HfSeTe (Cm) was studied in r2SCAN+rVV10, where its formation energy from the elements equals -1.3 eV atom⁻¹. CaMgO₄Si olivine was studied in HSE06, where its formation energy from the elements equals -3.1 eV atom⁻¹. Measurements on it find a formation enthalpy of -2251.3 kJ/mol (monticellite, 298 K). Within r²SCAN, the cadmium palladium fluoride CdPdF₄ (P2₁/c) is found to have a formation energy from the elements of -1.9 eV atom⁻¹. the manganese bismuth antimonide Mn₃BiSb₂ (Cmcm) was studied in r²SCAN, where its formation energy from the elements equals -0.2 eV atom⁻¹. the Pd-Hg compound PdHg (Pnma) was studied in r²SCAN, where its formation energy from the elements equals -0.2 eV atom⁻¹. Experimentally, PdHg (P4/mmm) has a formation enthalpy of -11.3 kcal/mol. Within r2SCAN+U, Cl₂CrFLi (C2/c) is found to have a formation energy from the elements of -2.0 eV atom⁻¹. the hafnium iridium germanide Hf₂IrGe (P2₁/m) was studied in PBE, where its formation energy from the elements equals -0.7 eV atom⁻¹. Within r²SCAN, BMnO₃ (R3̄) is found to have a formation energy from the elements of -2.3 eV atom⁻¹. Within PBE, NdSmLu2O6 (P21/m) is found to have a formation energy from the elements of -3.4 eV atom⁻¹. the cesium scandium chloride CsScCl₃ (P6₃/mmc) was studied in r2SCAN+rVV10, where its formation energy from the elements equals -2.4 eV atom⁻¹. Within optB86b-vdW, CCaO₃ (R32) is found to have a formation energy from the elements of -2.4 eV atom⁻¹. Measurements on CCaO3 (R-3c) find a formation enthalpy of -1207.6 kJ/mol (298 K). the Np-Pd-Pb compound NpPdPb (P6₃/mmc) was studied in PBE, where its formation energy from the elements equals -0.2 eV atom⁻¹. Sr2LuSbO6 (I4/m) was studied in r2SCANh, where its formation energy from the elements equals -2.9 eV atom⁻¹. Within PBE, the magnesium scandium niobium oxide Mg₂ScNbO₆ (R3) is found to have a formation energy from the elements of -2.9 eV atom⁻¹. Within r²SCAN, the Ag-Au-In compound Ag₂AuIn₆ (I4/mmm) is found to have a formation energy from the elements of -0.1 eV atom⁻¹. Within PBE, the lead tungsten oxide Pb₃WO₆ (P2₁/m) is found to have a formation energy from the elements of -1.6 eV atom⁻¹. Within r2SCAN+rVV10, ZrTiTe4 (C2/m) is found to have a formation energy from the elements of -0.9 eV atom⁻¹. Within r²SCAN, the Li-Ba-Bi compound LiBaBi (P6₃/mmc) is found to have a formation energy from the elements of -1.0 eV atom⁻¹. Within r²SCAN, the cesium nickel palladium oxide Cs₄Ni₃PdO₈ (Amm2) is found to have a formation energy from the elements of -1.2 eV atom⁻¹. the silver vanadium fluoride Ag₃V₂F₁₄ (R3̄) was studied in r2SCAN+U, where its formation energy from the elements equals -2.3 eV atom⁻¹. Within r2SCAN+rVV10, RbCdI₃·H₂O (Cc) is found to have a formation energy from the elements of -1.1 eV atom⁻¹. LiFeF6 (R-3) was studied in PBE+U, where its formation energy from the elements equals -2.3 eV atom⁻¹. Within r²SCAN, NSiU₃ (Pm3̄m) is found to have a formation energy from the elements of -0.5 eV atom⁻¹. Within r2SCAN+U, the cobalt protactinium oxide CoPa₂O₆ (Immm) is found to have a formation energy from the elements of -3.4 eV atom⁻¹. the cobalt silicide CoSi₂ (I4₁/acd) was studied in r²SCAN, where its formation energy from the elements equals -0.3 eV atom⁻¹. When CoSi2 (Fm-3m) is measured, the formation enthalpy is -102.93 kJ/mol. Within r2SCAN+U, CaYCrO4 (Aem2) is found to have a formation energy from the elements of -3.2 eV atom⁻¹. Within r2SCAN+U, Rb2LiCoF6 (R-3m) is found to have a formation energy from the elements of -2.8 eV atom⁻¹. AuF₇Se (P1) was studied in r2SCAN+D4, where its formation energy from the elements equals -1.5 eV atom⁻¹. Within PBE, PtSBr2 (P-4m2) is found to have a formation energy from the elements of -0.3 eV atom⁻¹. Within r2SCAN+U, the chromium fluoride Cr₃F₇ (P1̄) is found to have a formation energy from the elements of -2.8 eV atom⁻¹. ThPdAl (P-62m) was studied in r²SCAN, where its formation energy from the elements equals -0.8 eV atom⁻¹. GeTe₂Zr₂ (R3̄m) was studied in PBE, where its formation energy from the elements equals -0.8 eV atom⁻¹.